Formula  Space group  System  Functional  Result
Ca2MgRh2  No. 71  -  PBEsol+DMFT  calculated band gap 0.00 eV
Ga6O12SSr4  No. 217  -  SCAN+rVV10  formation energy -2.45 eV per atom
Co3IrNi2Ta2  No. 65  -  PBEsol  longitudinal speed of sound in a polycrystal 5.668 km/s; transverse speed of sound in a polycrystal 3.143 km/s; elastic Debye temperature 452.0 K
CoFe8PdPt6  No. 2  at 10 GPa  HSE06  density of states within about 0.4 eV of the Fermi level 0.208 states/eV per atom; spin polarisation near the Fermi level -20.82 %; largest spin moment on one atom 3.543 μB
AlB2-type B2Nb  No. 191  -  r²SCAN  bulk modulus 297 GPa
Ag5Cr  No. 65  spins parallel  PBEsol  volume 16.5 Å³ per atom
Li2MoF6  P312  -1.5% biaxial strain in the (0001) plane, other dimensions held  WC  density of states within about 0.2 eV of the Fermi level 0.855 states/eV per atom; spin polarisation near the Fermi level 100 %; largest spin moment on one atom 1.554 μB; energy relative to the unstrained cell 1.774 meV/atom; mean in-plane stress, positive in tension -1.759 GPa
MnC18N5H16O4  No. 2  +4.5% uniaxial strain along [001]  mBEEF  largest spin moment on one atom 3.673 μB
Al3As3InSb  No. 38  -  r²SCAN  volume 25.8 Å³ per atom
TaIr2  Cmmm  -3% uniaxial strain along [100]  vdW-DF2  density of states within about 0.2 eV of the Fermi level 0.520 states/eV per atom
C6CoCs2KN6  No. 225  -  PBEsol  volume 23.4 Å³ per atom
F14In2LuSc3  No. 44  -  HSE06  calculated smallest direct gap 5.056 eV; median energy of the optical transitions 10.23 eV